Simulation summary

Task: estimate the DFT (PBEsol) result for a neutral Fe-on-Si antisite (site 2 of 4) in La2RuFeSi4 (Amm2) (32-atom cell, from the pure elements).
Answer: E_form 2.5 eV

Task: estimate the MACE-MPA-0 (machine-learned potential) result for a neutral Ga-on-Eu antisite (GaEu) in EuGa4 (I4/mmm, No. 139) (supercell size: 25 atoms, chemical potential limit: Ga-rich).
Answer: E_form 0.3 eV

Task: estimate the hybrid DFT (HSE06) result for a neutral Pd interstitial (Pd_{i}) in YAgPd6O8 (Pm-3, No. 200) (vs. pure elements, 32 atoms/cell) (remark: doubtful: it includes the strain energy of another functional's geometry).
Answer: E_form 3.4 eV

Task: estimate the DFT (PBEsol) result for a neutral O vacancy in MgLa2VO6 (R-3) (30-atom cell, from the pure elements).
Answer: E_form 5.5 eV

Task: estimate the PET-OMat-S (machine-learned potential) result for a neutral vacancy on the Zn sublattice (VZn) (site 2 of 5) in MgZn5S5Te (P3m1, No. 156) (vs. pure elements, 48 atoms/cell).
Answer: E_form 2.6 eV

Q: What does vdW-DF-C09 give for a neutral Al-on-Ga antisite (AlGa) (site 1 of 2) in InGa3Al4As8 (C2, No. 5) (vs. pure elements, 32 atoms/cell) (remark: doubtful: it includes the strain energy of another functional's geometry)?
A: The E_form is -0.4 eV.

Task: estimate the DFT (r2SCAN) result for a neutral vacancy on the Ti sublattice (VTi) (site 5 of 5) in ordered Zr0.25Ti1.75C (Pm, No. 6) (vs. pure elements, 36 atoms/cell).
Answer: E_form 4.5 eV

Q: What does DFT-LDA give for a neutral O interstitial (O_{i}) in BaMg3La2 (P4/mmm, No. 123) (vs. pure elements, 24 atoms/cell) (remark: doubtful: it includes the strain energy of another functional's geometry)?
A: The E_form is -5.6 eV.

Q: What does HSE06+D3(BJ) give for a neutral I-on-Te antisite (next to 1 Cr and 2 Te) in CrTe2I (C2/m) (24-atom cell, from the pure elements) (remark: doubtful: it includes the strain energy of another functional's geometry)?
A: The E_form is 0.5 eV.

Task: estimate the MS-B86bl result for a neutral vacancy on the O sublattice (v_{O}) (site 3 of 4) in MgV3O4F4 (Pm, No. 6) (vs. pure elements, 24 atoms/cell) (remark: doubtful: it includes the strain energy of another functional's geometry).
Answer: E_form 3.9 eV

Q: What does vdW-DF2 give for a neutral vacancy on the Si sublattice (VSi) (4-fold site) in Ba2ZnGa4Si3 (P-4m2, No. 115) (vs. pure elements, 30 atoms/cell) (remark: doubtful: it includes the strain energy of another functional's geometry)?
A: The E_form is -1.0 eV.

Q: What does DFT (PBEsol) give for a neutral Mg-on-Hf antisite (MgHf) (site 1 of 2) in MgHf4S8 (C2/m, No. 12) (vs. pure elements, 26 atoms/cell)?
A: The E_form is 1.1 eV.

Q: What does SevenNet-0 (machine-learned potential) give for a neutral P-on-Al antisite (PAl) (next to 4 Sb) in In3Al2P3Sb2 (Cm, No. 8) (vs. pure elements, 30 atoms/cell)?
A: The E_form is 1.2 eV.

Q: What does PET-OMat-S (machine-learned potential) give for a neutral Co-on-Ni antisite (CoNi) (site 3 of 3) in RuCo2Ni3Al6 (I4mm, No. 107) (vs. pure elements, 24 atoms/cell)?
A: The E_form is 0.1 eV.

Q: What does BEEF-vdW give for a neutral vacancy on the Si sublattice (VSi) (site 2 of 2) in Sn3Ge9Si2 (P1, No. 1) (vs. pure elements, 28 atoms/cell) (remark: doubtful: it includes the strain energy of another functional's geometry)?
A: The E_form is 0.9 eV.

Q: What does AM05 give for a neutral vacancy on the Cd sublattice (VCd) (site 2 of 2) in ordered Mg0.25Cd0.75Te (I-42m, No. 121) (vs. pure elements, 32 atoms/cell) (remark: doubtful: it includes the strain energy of another functional's geometry)?
A: The E_form is 2.5 eV.

Task: estimate the DFT (r2SCAN) result for a neutral S interstitial (S_{i}) in Cd3Zn4S7 (Cm, No. 8) (vs. pure elements, 28 atoms/cell).
Answer: E_form 1.6 eV

Task: estimate the DFT (PBEsol) result for a neutral vacancy on the C sublattice (v_{C}) (next to 6 Hf) in Hf3VC4 (Pm-3m, No. 221) (vs. pure elements, 32 atoms/cell).
Answer: E_form 1.7 eV

Task: estimate the DFT (r2SCAN) result for a neutral vacancy on the F sublattice (VF) (site 5 of 6) in a sheet of MnAs2F12 (vs. pure elements, 45 atoms/cell) (remark: doubtful: it includes the strain energy of another functional's geometry).
Answer: E_form 3.6 eV

Q: What does PET-OMat-S (machine-learned potential) give for a neutral vacancy on the Zn sublattice (VZn) (next to 8 Pd and 4 Zn) in FePd6Zn5 (C2/m, No. 12) (vs. pure elements, 24 atoms/cell)?
A: The E_form is 1.5 eV.

Q: What does DFT (r2SCAN) give for a neutral vacancy on the Se sublattice (VSe) in Sc6GeSe2S3 (C2/m, No. 12) (vs. pure elements, 36 atoms/cell)?
A: The E_form is 4.0 eV.

Task: estimate the DFT (r2SCAN) result for a neutral Sn-on-K antisite in K2TaSnO6 (Fm-3m) (30-atom cell, from the pure elements).
Answer: E_form -2.4 eV

Q: What does hybrid DFT (HSE06) give for a neutral Ge-on-Y antisite in YPt2Ge (P63/mmc) (32-atom cell, from the pure elements) (remark: doubtful: it includes the strain energy of another functional's geometry)?
A: The E_form is 3.6 eV.

Task: estimate the SevenNet-0 (machine-learned potential) result for a neutral vacancy on the Y sublattice (VY) (site 4 of 4) in yttrium aluminum monoclinic (P2_1/c, No. 14) (vs. pure elements, 60 atoms/cell).
Answer: E_form 12.8 eV